First-principles data

- MnGa2PbO6 [P-6m2]: PET-OMat-S (machine-learned potential) elastic stiffness c11 88.70 GPa, elastic stiffness c12 272.3 GPa, elastic stiffness c13 78.42 GPa, elastic stiffness c33 202.4 GPa, elastic stiffness c44 42.79 GPa
- MgGeN2 [R3m], +1.5% biaxial strain in the (0001) plane, other dimensions held: PET-OMat-S (machine-learned potential) (remark: without LO-TO splitting) highest phonon wavenumber at q = 0 (without LO–TO splitting) 768 cm^-1
- InGa5P2As4 [Pm]: GGA-PBE ΔH_f -0.3 eV per atom
- AuCl [I41/amd]: GGA-PBEsol atomic volume 25 Å³/atom
- CuAuBrI [Pmm2]: SCAN (remark: doubtful: the gap is so narrow that the bands may be crossed or inverted) computed bandgap energy 0.1 eV
- MnNiAgCd [P4mm]: GGA-PBE (remark: doubtful) mass density 8.707 g/cm^3, unit-cell edge length c 5.808 angstrom
- Na2SO4-V, +2% uniaxial strain along [100]: DFT-LDA a 5.878 angstrom, lattice parameter b 9.493 angstrom, unit-cell edge length c 12.03 angstrom, mass density 2.810 g/cm^3, average nearest-neighbour interatomic distance 1.709 angstrom, shortest Na–X distance (X in the first shell) 2.272 angstrom [experiment: Na2SO4 (oF56, Fddd): a = 5.86 Å (on the paper's own axes); unstrained Na2SO4 (thenardite, Fddd): density = 2.663 g/cm³ (298 K, X-ray diffraction)]
- IrPdNi2Si2Ge2 [Pm]: GGA-PBEsol shortest Si–X distance (X in the first shell) 2.288 angstrom, longest Si bond length in the first coordination shell 2.746 angstrom